PBE run on HoMn12B6 (R-3m, rhombohedral) finished: heat of formation = -0.3 eV atom⁻¹
r2SCAN run on SnPtTe4 (P2/m, monoclinic) (remark: doubtful: it includes the strain energy of another functional's geometry) finished: heat of formation = -0.3 eV atom⁻¹